Simulation summary

Compound; Symmetry; Functional; Remark; Result
SrLaAgS3; Pnma; r2SCAN+rVV10; -; energy offset between the first and second valence bands 0.00 eV
Y3AuC; #62; r2SCAN meta-GGA; -; "Y 4d partial density of states at the Fermi level per eV per Y atom 0.90; Au 5d partial density of states at the Fermi level per eV per Au atom 0.056; C 2p partial density of states at the Fermi level per eV per C atom 0.21"
Hg2Tl7; #164; r2SCAN meta-GGA; -; "interband imaginary permittivity ε″ at 0.5 eV 121; interband imaginary permittivity ε″ at 0.75 eV 68; interband imaginary permittivity ε″ at 1 eV 48; interband imaginary permittivity ε″ at 1.25 eV 39; interband imaginary permittivity ε″ at 1.5 eV 26; interband imaginary permittivity ε″ at 2 eV 14"
BaB2Te2S6; #2; r2SCAN+rVV10; -; "C44 9.3 GPa; C55 4.8 GPa; C66 10.7 GPa; C14 -2.1 GPa; C15 -0.2 GPa; C16 0.3 GPa"
Mg2Al7; #162; r2SCAN meta-GGA; -; "interband imaginary permittivity ε″ at 3 eV 7.2; interband imaginary permittivity ε″ at 5 eV 1.3"
EuPd2Sb2; #129; r2SCAN meta-GGA; -; N(E_F) 0.54 per eV per atom
Ho6FeBi2; #189; r2SCAN+rVV10; -; "absorption cross section per unit volume of a small sphere in water from 400 to 700 nm 15 μm²/μm³; absorption cross section per unit volume of a small sphere in water from 700 to 1350 nm 6.8 μm²/μm³"
CuSnO(AsO4); #15; r2SCAN meta-GGA; -; "solar absorptance at zero transmittance 87 %; T_vis of a 10 nm film 87 %; hyperbolic bandwidth 0.00 eV; mean imaginary dielectric constant ε₂ due to interband transitions at wavelengths of 800 to 2500 nm 2.7"
CsAgPuCl6; P-31c; r2SCAN+rVV10 shifted to the HSE06 gap; -; "computed absorption onset energy minus bandgap 0.03 eV; energy at which direct absorption first reaches 10 per micrometre 2.23 eV; linear absorption coefficient (direct transitions, 589 nm) 0.055 per μm; maximum theoretical PV efficiency for a 0.5-micrometer-thick absorber (direct absorption only) 16.8 %"
Sc3MnRh4; #166; r2SCAN meta-GGA; metallic, and in good metals electrons carry most of the heat; "K/G 2.23; longitudinal sound velocity 5.61 km/s; shear-wave speed c_s 2.97 km/s; mean sound velocity v_m 3.32 km/s; Debye temperature T_D 394 K; κ_L,min 1.0 W/(m K)"
La4NiIr3; #25; r2SCAN meta-GGA; -; "electron occupation of the 5d subshell per iridium atom 8.1; occupied Ir 5d band centre relative to E_F -2.31 eV"
Ba2Zn4SnGe3; #115; r2SCAN meta-GGA; -; "barium electric field gradient (V_zz) 4.25 ×10²¹ V/m²; η_Q(Ba) 0.15; absolute value of eQV_zz/h at the barium nucleus 24.3 MHz; frequency of the uppermost Ba NQR line 12.2 MHz; tin electric field gradient (V_zz) -20.8 ×10²¹ V/m²; η_Q(Sn) 0.00"
ZrPd2Au6; C2/m; r2SCAN meta-GGA; -; "unscreened Drude plasma energy 4.33 eV; smallest principal Drude plasma energy ħω_p 4.25 eV; solar absorptance at zero transmittance 40 %; T_vis of a 10 nm film 20 %; hyperbolic bandwidth 0.00 eV; mean imaginary dielectric constant ε₂ due to interband transitions at wavelengths of 800 to 2500 nm 37"
Rb4AuO4; #87; r2SCAN meta-GGA; -; formation energy from the elements -1.05 eV per atom
HfNi4Pt; F-43m; r2SCAN meta-GGA; -; formation energy from the elements -0.52 eV per atom
LaY2Ag2Al7; #166; r2SCAN meta-GGA; -; "electron occupation of the 5d subshell per lanthanum atom 2.3; occupied La 5d band centre relative to E_F -2.24 eV; electron occupation of the 4f subshell per lanthanum atom 0.1; occupied La 4f band centre relative to E_F -1.89 eV; electron occupation of the 4d subshell per yttrium atom 2.2; occupied Y 4d band centre relative to E_F -1.78 eV"
C5H11NO5; #9; r2SCAN+rVV10; -; "electron occupation of the 2p subshell per nitrogen atom 3.8; band center ε_2p − E_VBM of occupied N states -6.81 eV"
HfTa4Nb; P-3m1; r2SCAN meta-GGA; -; "absolute value of eQV_zz/h at the niobium nucleus 22.0 MHz; frequency of the uppermost Nb NQR line 3.66 MHz"
Ag2CdSnSe2S2; #42; r2SCAN+rVV10; -; "first-order pressure coefficient of the electronic gap 20.5 meV/GPa; computed band-gap deformation potential dE_g/d ln V -1.17 eV; computed logarithmic volume derivative of the minimum direct bandgap -1.17 eV; bulk modulus under hydrostatic loading 56.8 GPa"
ErAuSn; #186; r2SCAN meta-GGA; -; "colour parameter L* 79; a* (CIELAB colour) -1; b* 0.00; chroma (C*_ab) 1"
SrYMgIn; F-43m; HSE06 hybrid DFT; -; computed E_gap 0.00 eV
AmRe3O12; #176; r2SCAN meta-GGA; -; "nearest-neighbour Re–O distance 1.70 Å; nearest-neighbour Am–O distance 2.44 Å"
Sr3GdRhO6; #167; r2SCAN meta-GGA; -; θ_CW -0.31 K
ZrNiAl3; #11; r2SCAN meta-GGA; -; "plasma energy ħω_p 3.66 eV; square root of the mean-square Fermi velocity 4.32 ×10⁵ m/s; product of resistivity and mean free path 16.6 ×10⁻¹⁶ Ω m²; ω_p,min 2.57 eV; ħω_p (max) 4.95 eV; best-axis ρλ 9.05 ×10⁻¹⁶ Ω m²"
Ti2NbTe; P4/mmm; r2SCAN meta-GGA; -; "electron occupation of the 3d subshell per titanium atom 2.9; occupied Ti 3d band centre relative to E_F -1.52 eV; electron occupation of the 4d subshell per niobium atom 4.5; occupied Nb 4d band centre relative to E_F -1.66 eV; electron occupation of the 5s subshell per tellurium atom 1.6; occupied Te 5s band centre relative to E_F -13.11 eV"
Y2Co3Ga; #194; r2SCAN meta-GGA; -; "450 nm reflectance 55 %; 550 nm reflectance 54 %; 633 nm reflectance 59 %; 650 nm reflectance 59 %"
Cs4(O2)6Cl; #204; r2SCAN meta-GGA; -; average electron effective mass 3.70 m0
Ti3Rh2Zn3; #189; r2SCAN meta-GGA; -; B_0 141 GPa
Fe7Si2O12; #15; r2SCAN+U; -; "effective mass of electrons along the crystallographic a axis 2.4 m0; effective electron mass in the b direction 2.5 m0"
ZnP4O11; #14; r2SCAN meta-GGA; -; energy offset between the first and second valence bands 0.00 eV
Pd9In2Sb; #123; r2SCAN meta-GGA; -; formation energy from the elements -0.46 eV per atom
C11H10Cl2N4OZn; Fdd2; r2SCAN+rVV10; -; "effective mass of electrons along the crystallographic a axis 6.4 m0; effective electron mass in the b direction 17 m0; electron effective mass m_e* along the c direction 28 m0"